First-principles data

Co5Ni (001) surface (No. 10), 12.0 Å film | DFT-LDA | net magnetization 1.44 Bohr magnetons per atom
vanadium dioxide (VO2) (No. 62), (010) surface, 3.8 Å film | PBE+U | net magnetization 0.33 Bohr magnetons per atom
CdNi4O8Zn (No. 82) | r²SCAN | net magnetization 0.29 Bohr magnetons per atom
Fe, (111) film, about 12 Å thick, with Mn for the outermost Fe | GGA-PBEsol (remark: doubtful) | net magnetization 2.10 Bohr magnetons per atom
ReNi2In (Fm-3m) | r²SCAN | net magnetization 0.48 Bohr magnetons per atom
Au, (111) film, about 9 Å thick, with Fe for the outermost Au | GGA-PBEsol | net magnetization 0.76 Bohr magnetons per atom
Co2Pd (100) surface (No. 71), 6.5 Å film | PW91 | net magnetization 1.36 Bohr magnetons per atom
Co2Fe3 (No. 139) | GGA-PBEsol | net magnetization 2.27 Bohr magnetons per atom
CoNiCu (Imm2), (100) surface, 4.9 Å film | optB88-vdW | net magnetization 0.78 Bohr magnetons per atom
Mn3Sn2TaV2 (No. 38) | GGA-PBEsol | net magnetization 0.59 Bohr magnetons per atom
manganese aluminum boride MAB phase (100) surface (No. 65), 7.2 Å film | GGA-PBEsol | net magnetization 0.59 Bohr magnetons per atom
Co3Fe (111) surface (No. 221), 4.0 Å film | LDA (VWN) | net magnetization 1.88 Bohr magnetons per atom
NbO4Ti (No. 119) | GGA-PBEsol | net magnetization 0.10 Bohr magnetons per atom
HfS4V (No. 10), nanosheet, 1 layer | DFT-LDA | net magnetization 0.06 Bohr magnetons per atom
V4GaS8 (F-43m), (001) surface, 9.8 Å film | GGA-PBEsol | net magnetization 0.38 Bohr magnetons per atom
B2FeNi (No. 38) | GGA-PBEsol | net magnetization 0.23 Bohr magnetons per atom